Formula  Symmetry  Case  Theory  Remark  Result
Ag_Cu defect 2.5 Å below the Cu(110) surface  -  -  rev-vdW-DF2  this method missed its lab check on pure metals  reaction energy ΔE for host + Ag(s) → Ag-substituted host + Cu(s) 0.45 eV; impurity segregation energy, E(this site) − E(same site type 3.7 Å deep) 0.04 eV
amorphous InGaZnO4  -  O atom (bonded to 1 In, 1 Ga and 1 Zn; 3.09 Å from the defect) at interstitial H (charge +1; as a hydroxyl; nearest metals In at 2.4 Å, In at 2.7 Å, Zn at 2.8 Å, Ga at 2.8 Å and In at 2.9 Å)  LAK on r²SCAN geometries  such values missed their lab check; a learned potential made the glass  ¹⁷O NMR quadrupolar coupling parameter C_Q 4.78 MHz
polar orthorhombic (Pca21) HfO2 with Ce on 9.38% of the cation sites  -  stress-free, one quasi-random Hf29Ce3O64 cell, single domain, axis 1 the long one and 3 along the polarization as counted from fluorite  HSE06  not checked against measurements  piezoelectric tensor element e33 -1.41 C/m2; piezoelectric tensor element e31 -1.85 C/m2; piezoelectric tensor element e32 -1.39 C/m2; piezoelectric tensor element e15 -0.29 C/m2; piezoelectric tensor element e24 0.55 C/m2
cubic Li2IrGa  F-43m  r²SCAN geometry  HSE06  -  ρ₀λ product (constant mean free path approximation) 10.0 ×10⁻¹⁶ Ω m²
Sn-substituted Pbca Hf0.5Zr0.5O2 (antipolar orthorhombic), Sn/(all cations) = 18.8%  -  fully relaxed, single Hf13Zr13Sn6O64 SQS  r²SCAN+rVV10  not checked against measurements  short lattice constant of the pseudocubic cell 5.008 Å; intermediate axis length of the pseudocubic unit cell 5.063 Å; longest pseudocubic lattice parameter 5.228 Å
amorphous In-Ga-Zn oxide (In:Ga:Zn = 2:2:1)  -  Zn atom (bonded to 4 O; 2.70 Å from the defect) at interstitial H (charge -1; as a hydroxyl; nearest metals Ga at 2.7 Å, Zn at 2.7 Å, In at 2.9 Å, In at 2.9 Å and In at 3.1 Å)  r2SCAN  such values missed their lab check; a learned potential made the glass; metals trap two of the electrons, and in HSE06 such forms are almost never as stable as charge +1  ⁶⁷Zn quadrupole coupling constant (C_Q) 15.8 MHz; quadrupole asymmetry parameter η 0.37
amorphous In-Ga-Zn oxide (In:Ga:Zn = 1:3:2)  -  O atom (bonded to 1 In and 2 Ga; 3.45 Å from the defect) at an O vacancy (charge +2; the missing O was bonded to 2 In, 1 Ga and 1 Zn; nearest metals Ga at 2.1 Å, In at 2.3 Å, Zn at 2.5 Å, In at 2.7 Å and Ga at 3.6 Å)  LAK on r²SCAN geometries  such values missed their lab check; a learned potential made the glass; includes a lasting rearrangement of the glass  ¹⁷O NMR quadrupolar coupling parameter C_Q 4.66 MHz
amorphous SiO2 with 4.1 OH per 100 Å² of surface  -  dichlorobis(cyclopentadienyl)hafnium adsorbed on a full inhibitor layer of acetic acid (bound by AcOH + OH* → C2H3O2* + H2O; 3.4 per nm²), 1.45 nm² supercell, gas pressure 10 Pa  transition-state theory on r²SCAN+rVV10  not checked against measurements; one patch of a glass that a learned potential made; the slab has a lower form; with estimated vibrations  lg θeq for molecular adsorption at 250 °C, with no reactions considered -5.6
amorphous Al2O3 with 7.2 OH per 100 Å² of surface  -  tetrakis(dimethylamido)molybdenum adsorbed on a full inhibitor layer of aniline (bound by aniline + OH* → C6H6N* + H2O; 4.5 per nm²), less one molecule per cell,, 1.11 nm² supercell, gas pressure 10 Pa  transition-state theory on HSE06-D3(BJ)//r²SCAN+rVV10  not checked against measurements; one patch of a glass that a learned potential made; the slab has a lower form; with estimated vibrations  lg θeq for molecular adsorption at 250 °C, with no reactions considered -8.0
bare (0001) β-Si3N4  -  Cl atom (bonded to Zr, and to Si of the surface; one of 3 alike) of intact adsorbed ZrCl4, adsorption density 0.67 nm⁻²  r²SCAN ΔSCF on r²SCAN+rVV10 geometries  not checked against measurements; the surface is metastable, as it has a lower form  Cl 2p3/2 binding energy shift relative to Cl bonded to Zr in gas-phase ZrCl4 -0.64 eV; Cl 2p3/2 BE shift, initial-state part (reference: Cl bonded to Zr in gas-phase ZrCl4) 0.46 eV; screening term in ΔEB(Cl 2p3/2) relative to Zr-bound Cl in ZrCl4(g) -1.10 eV
SiN(C(CH3)(NCH(CH3)2))(CH(CH3)2) on Si-terminated NiSi2(111)  -  -  r²SCAN+rVV10//rev-vdW-DF2  the same calculation in rev-vdW-DF2 missed its lab check  E_f (vs. CH4(g), NH3(g), SiH4(g), H2(g)) 6.33 eV
hydroxylated monoclinic HfO2(-111), with 2.3 terminal OH and 2.3 bridging OH per nm²  -  band of the O-H stretch of hydrogen-bonded OH bonded to two Hf (one mode per cell) at the reacting site after the step O-H* + HfBr4 → O-HfBr3* + HBr, 1.3 nm² cell  rev-vdW-DF2  not checked against measurements; the product may have lower forms  per-cell infrared absorption intensity for light polarized normal to the surface 23 km/mol
Ti-substituted Pca2₁ Hf0.5Zr0.5O2, 6.25% of cation sites  -  coherent with the (001) plane of the polar phase at -2% biaxial strain, in its own most stable orientation, one SQS supercell (Hf15Zr15Ti2O64)  r²SCAN+rVV10  not checked against measurements  theoretical energy band gap (counting any defect levels) 3.42 eV
gaseous Ni(NH2NH)Cp  -  -  ωB97X-D3(BJ)  -  dipole moment 3.59 D
rutile TiO2 with 1 Ti replaced by Pb and 1 oxygen vacancy in a supercell of 12 formula units  -  minimum-energy configuration among those sampled, fully optimized, Pm symmetry, axes as in undistorted rutile, ordered a ≤ b  LDA  not checked against measurements; the rutile cell is partly reconstructed; the rutile cell can't hold a distortion that may lower it; undoped rutile TiO2 comes out much too soft; includes local shifts around the defects  average polar displacement of Ti along a 0.002 Å; b component of the average Ti polar displacement 0.002 Å; avg. Ti polar shift ∥ c 0.053 Å
bimolecular surface reaction of Al(CH3)3 and MoF6 adsorbates to Al(CH3)3F and MoF5 adsorbates on the (110) face of molybdenum  -  -  harmonic transition-state theory on r²SCAN+rVV10//rev-vdW-DF2  the same calculation in rev-vdW-DF2 missed its lab check on barriers; only an estimate, as no saddle converged  lg(k_rev/s⁻¹) at 300 °C, site-normalised, unit coverages -1.2
a-InGaZnO (In:Ga:Zn = 5:1:6)  -  O atom (bonded to 1 Ga and 2 Zn; 3.14 Å from the defect) at interstitial H (charge -1; as H on metal; nearest metals Zn at 1.7 Å, In at 2.0 Å, In at 2.8 Å, In at 3.0 Å and Zn at 3.1 Å)  LAK on r²SCAN geometries  such values missed their lab check; a learned potential made the glass; usually not the lowest form at this charge  ¹⁷O NMR quadrupolar coupling parameter C_Q 3.71 MHz
c-boron nitride  -  F interstitial defect, q = -1, defect density 1×10²⁰ cm⁻³, without phonon-carrier scattering  r²SCAN + T-matrix and Boltzmann transport  this method missed its lab check on dopants that give free carriers; the defect's scattering is probably a little low  average phonon-defect scattering rate at 3 THz due to force-constant changes only 0.55 ns⁻¹; average phonon-defect scattering rate at 4 THz due to force-constant changes only 1.8 ns⁻¹; average phonon-defect scattering rate at 6 THz due to force-constant changes only 11 ns⁻¹; average phonon-defect scattering rate at 8 THz due to force-constant changes only 39 ns⁻¹; average phonon-defect scattering rate at 12 THz due to force-constant changes only 300 ns⁻¹; average phonon-defect scattering rate at 16 THz due to force-constant changes only 210 ns⁻¹
clean ruthenium (0001) surface  -  reaction Ru(chd)(CO)3 → Ru(chd)(CO)2* + CO* (Ru(chd)(CO)3 = tricarbonyl(1,3-cyclohexadiene)ruthenium) at a full inhibitor layer of bis(dimethylamino)dimethylsilane (bound by SiMe2(NMe2)2 → SiC6H17N2* + ½ H2; 1.9 per nm²), less one molecule per cell,, 1.57 nm² supercell, gas pressure 10 Pa  transition-state theory on rev-vdW-DF2//r²SCAN+rVV10  not checked against measurements; an unconfirmed saddle; the product can fall back, so it assumes a further step that takes 1 s; with estimated vibrations  log10 of the net rate per site in s⁻¹ at 150 °C, ignoring competing reactions 3.0; log10 of the net rate per site in s⁻¹ at 250 °C, ignoring competing reactions 2.7; log10 of the net rate per site in s⁻¹ at 350 °C, ignoring competing reactions 2.5
the gas-phase reaction W(CO)5(PMe3) → W(CO)4(PMe3) + CO  -  -  CCSD(T)//PBE0-D3(BJ)  -  bond dissociation enthalpy (BDE) at 298 K 186.4 kJ mol⁻¹
hexagonal ScAgGe  P-62m  r²SCAN geometry  r²SCAN+SOC + Boltzmann transport with a constant mean free path  the same calculation in r2SCAN missed its lab check; the mean Hall coefficient's sign depends on the scattering that is assumed; so anisotropic that a polycrystal's value can lie far from the mean  ordinary low-field Hall coefficient RH for B ∥ a at 295 K (negative for electrons) -44.9 ×10⁻¹⁰ m³/C; low-field ordinary Hall coeff. (295 K, B ∥ c, n-type negative) 62.6 ×10⁻¹⁰ m³/C; ordinary Hall coefficient R0 in the weak-field limit at 295 K, averaged over directions (negative for electron-like carriers) -9.09 ×10⁻¹⁰ m³/C
cubic germanium  Fd-3m  Ge PKA, PKA coordinated by 4 Ge, 144-atom supercell, 0 K, recoil direction [-1 -0.32 -0.49], 54° from the direction to a bonded neighbor, impact parameter 0.6 Å with the Ge atom 4.7 Å ahead, single trajectory, PKA energy 14.3 eV  r²SCAN molecular dynamics  -  final number of germanium vacancies (V_Ge) 1; number of displaced atoms remaining (interstitial, off-site or antisite) 1; number of same-species replacements 0.00; distance between the initial and final positions of the primary knock-on atom (PKA) 4.8 Å
wurtzite AlN with Sc on 50% of the cation sites  -  (0001) film at -3% biaxial strain, one quasi-random Al24Sc24N48 cell  r²SCAN+rVV10  this method missed its lab check  in-plane optical dielectric constant (perpendicular to c) 5.27; ε∞,∥ 5.53
the aqueous equilibrium [Ga(H2O)6]³⁺ + Br⁻ ⇌ [GaBr(H2O)5]²⁺ + H2O  -  -  ωB97M-V/C-PCM//B3LYP-D4 with no outer waters  the same calculation in ωB97M-V/SMD missed its lab check  log stability constant (log₁₀ K) at 25 °C 10.8